| Crystal | System | Method | Result |
|---|---|---|---|
| transition state of the gas-phase silylation TaH3Cp2 + SiH4 → TaH3(SiH3)Cp + CpH | S = 0 pathway | ωB97X-D3(BJ) | Mayer bond order of the longer additional H-Si bond between the two reactants 0.37; q_Hirshfeld (first reactant fragment) -0.03 e |
| product complex for the gas-phase ligand-exchange reaction WH3Cl2 + SiH4 → WH4Cl + SiH3Cl | calculated as a doublet | ωB97X-D3(BJ) | H-Si Mayer bond index for the shorter of the additional bonds between the reactant fragments 0.27; r(H-Si) for the longer additional inter-reactant bond 1.86 Å; Mayer bond order of the longer additional H-Si bond between the two reactants 0.27; q_Hirshfeld (first reactant fragment) -0.04 e; α minus β electron population on the first reactant's atoms 0.97 |